1. gas-phase reaction Hf(N(CH3)2)3Cp + cyclo[CH2SiH2CH2SiH2] → Hf(CH2SiH2CH2SiH2N(CH3)2)(N(CH3)2)2Cp, second reactant: a molecular model of a carbosilane ring of two Si; surface modeled: a low-k organosilicate: ωB97M-V//ωB97X-D3(BJ) (remark: not checked against measurements; another of the model's groups binds in the highest saddle, which may lie too low) activation enthalpy at 298 K (from separated reactants, singlet path) 41.7 kJ/mol
2. gas-phase reaction Cu(iPr-amd) → CuH + CH3CH(CH3)NC(CH3)NC(CH3)CH3, iPr-amd: N,N'-diisopropylacetamidinate: r2SCAN+rVV10//PBE0-D3(BJ) (remark: the same calculation in ωB97M-V missed its lab check on main-group barriers; the saddle lies below the separated products) activation enthalpy at 298 K (one step) 24.0 kJ/mol
3. gas-phase reaction GaH2(OH) → GaH + H2O: CCSD(T)//PBE0-D3(BJ) (remark: not checked against measurements) activation enthalpy at 298 K (one step) 244.0 kJ/mol
4. Ni(PF₃)₃ + HCl → NiHCl(PF₃)₃ (gas phase, oxidative addition): ωB97M-V//ωB97X-D3(BJ) (remark: this method missed its lab check on activation energies) activation enthalpy at 298 K (from separated reactants, singlet path) 9.7 kJ/mol
5. abstraction SiH₃N(CH₃)₂(g) + CH₃(g) → SiH₂N(CH₃)₂(g) + CH₄(g): PBE0-D3(BJ)//ωB97X-D3(BJ) (remark: the same calculation in ωB97M-V missed its lab check on activation energies) activation enthalpy at 298 K (from separated reactants, doublet path) 14.3 kJ/mol
6. the gas-phase reaction SiH3(NiPr2) + H2O → SiH3(OH) + HNiPr2: ωB97M-V//PBE0-D3(BJ) (remark: not checked against measurements; the barrier from the reactants' complex may be much higher) activation enthalpy at 298 K (one step, from separated reactants) 68.6 kJ/mol, Gibbs energy of activation at 298 K and 1 bar (one step, from separated reactants) 119 kJ/mol, Gibbs energy of activation at 500 K and 1 bar (one step, from separated reactants) 154 kJ/mol, Gibbs energy of activation at 700 K and 1 bar (one step, from separated reactants) 188 kJ/mol
7. homogeneous gas-phase protolytic reaction between Al(CH₃)₂Cl and HI producing Al(CH₃)₂I and HCl: CCSD(T)//ωB97X-D3(BJ) (remark: the same calculation in ωB97M-V missed its lab check on activation energies; the saddle lies below the separated products; its basis overbinds saddles with such heavy atoms, so the barrier is probably too low) activation enthalpy at 298 K (from separated reactants, singlet path) 0.8 kJ/mol
8. gas-phase reaction Mo(cyclo[CH2CHCHCHCHCHCH])(CO)2 + Si(OH)2(OSiH3)2 → MoH(cyclo[CH2CHCHCHCHCHCH])(OSi(OH)(OSiH3)2)(CO)2, second reactant: a molecular model of a geminal silanol; surface modeled: silica: PW6B95-D3(BJ)//ωB97X-D3(BJ) (remark: not checked against measurements) activation enthalpy at 298 K (from separated reactants, singlet path) -6.6 kJ/mol
9. reaction of SiH₂I₂ with Si₂H₆ to form SiH₃SiH₂I and SiH₃I in the gas phase: ωB97M-V//ωB97X-D3(BJ) (remark: not checked against measurements) activation enthalpy at 298 K (from separated reactants, singlet path) 216.6 kJ/mol
10. gas-phase reaction GeH3(OH) → GeH2 + H2O: r2SCAN-D4//PBE0-D3(BJ) (remark: not checked against measurements) activation enthalpy at 298 K (one step) 223.1 kJ/mol
11. the gas-phase reaction BH2(OiPr) → BH2(OH) + propene: ωB97M(2)//PBE0-D3(BJ) (remark: not checked against measurements) activation enthalpy at 298 K (one step) 255.6 kJ/mol
12. gas-phase reaction HfCpCl3 + Si(OH)(OSiH3)3 → Hf(OSi(OSiH3)3)Cl3 + CpH, second reactant: a molecular model of a lone silanol; surface modeled: silica: PBE0-D3(BJ)//ωB97X-D3(BJ) (remark: not checked against measurements; another of the model's groups binds in the highest saddle, which may lie too low) activation enthalpy at 298 K (from separated reactants, singlet path) 39.4 kJ/mol